Simulation summary

With DFT (PBE), we obtain for Pb4Sn2S4TeSe (Amm2) an avg. distance from Se to its 5 NNs of 3.083 Å.
With DFT (PBE), we obtain for the (11-20) surface of wurtzite AlN (P63mc) (11.0 Å film) a mean NN distance of 1.866 Å, a height difference between the highest and lowest nuclei in the film of 9.401 Å and a closest atom–atom distance of 1.802 Å.
Calculations on a neutral C vacancy (next to 6 Nb) in HfNb3C4 (R-3m) (32-atom cell, from the pure elements) with r2SCAN meta-GGA (remark: doubtful: it includes the strain energy of another functional's geometry) yield an E_f of 0.35 eV.
With PBE+D3(BJ), we obtain for MoReS4 (Pm) an incompressibility of 56 GPa.